Q: What does TM give for SnNi4SiO8 (F-43m) (at 4 GPa)?
A: The max. atomic spin moment m_s is 1.621 μB.

Q: What does DFT (PBEsol) give for hexagonal gadolinium sesquioxide (P-3m1)?
A: The max. atomic spin moment m_s is 6.839 μB.

Task: estimate the N12-SX result for GaInCr2O6 (Pm).
Answer: max. atomic spin moment m_s 2.794 μB

Q: What does AM05 give for Fe2Cu4SiGeS8 (Pm)?
A: The max. atomic spin moment m_s is 3.207 μB.

Task: estimate the HISS result for Cr4MnCaSe8 (F-43m) (+0.5% uniaxial strain along [111]).
Answer: max. atomic spin moment m_s 4.612 μB, strain-induced change in total energy 0.138 meV/atom and axial stress under uniaxial loading (tensile positive) 0.388 GPa

Q: What does BLYP give for NiSiO3 (nickel metasilicate) (R-3)?
A: The max. atomic spin moment m_s is 1.558 μB.

Q: What does PBEsol+SOC give for LiFeF6 (R-3)?
A: The max. atomic spin moment m_s is 2.256 μB and the largest orbital moment magnitude on any atom is 0.008 μB.

Task: estimate the LDA+U result for MnSc2S2Se2 (P1).
Answer: max. atomic spin moment m_s 4.483 μB

Q: What does r2SCAN meta-GGA give for RhFrF6 (R-3)?
A: The max. atomic spin moment m_s is 1.126 μB.

Task: estimate the DFT (PBEsol) result for B2 CoSc.
Answer: max. atomic spin moment m_s 0.000 μB

Task: estimate the r2SCAN meta-GGA result for MoK2OF5 (I4mm).
Answer: max. atomic spin moment m_s 0.531 μB

Q: What does LDA+U give for La2Mn2O3Te2 (I4/mmm) (-2.4% biaxial strain in the (100) plane)?
A: The max. atomic spin moment m_s is 4.439 μB.

Q: What does r2SCAN meta-GGA give for Au5V (Amm2)?
A: The max. atomic spin moment m_s is 2.551 μB.

Task: estimate the PBE0 result for SnMnNa2S4 (I-4).
Answer: max. atomic spin moment m_s 4.466 μB

Task: estimate the TASK result for NiBa3O4 (R-3c) (+2.4% uniaxial strain along [11-20]).
Answer: max. atomic spin moment m_s 1.434 μB

Q: What does HISS give for PtCoF6 (R-3) (at 3 GPa)?
A: The max. atomic spin moment m_s is 2.746 μB.

Task: estimate the r2SCAN+rVV10 result for MnCaCl6 (C2).
Answer: max. atomic spin moment m_s 2.993 μB

Task: estimate the r2SCAN meta-GGA result for NiAlF6 (R-3) (remark: doubtful: two programs disagree under PBEsol).
Answer: max. atomic spin moment m_s 2.259 μB

Task: estimate the AM05 result for MnNa3H6 (R-3) (-3.6% biaxial strain in the (11-20) plane, other dimensions held).
Answer: max. atomic spin moment m_s 2.105 μB

Task: estimate the DD-RSH-CAM result for MgNiO2 (Pmmm).
Answer: max. atomic spin moment m_s 1.813 μB

Q: What does DFT (PBEsol) give for VLaNaO4 (P4/nmm) (-2.25% uniaxial strain along [001], other dimensions held) (remark: not the ground state)?
A: The max. atomic spin moment m_s is 0.364 μB.

Q: What does HISS give for CrRbSe2 (R3m)?
A: The max. atomic spin moment m_s is 3.254 μB.

Q: What does r2SCAN meta-GGA give for La6IrO12 (R-3)?
A: The max. atomic spin moment m_s is 1.223 μB.

Task: estimate the PBEsol+U+SOC result for Cs2PuCl6 (P-3m1) (+2.4% biaxial strain in the (11-20) plane).
Answer: max. atomic spin moment m_s 3.896 μB and largest orbital moment magnitude on any atom 3.765 μB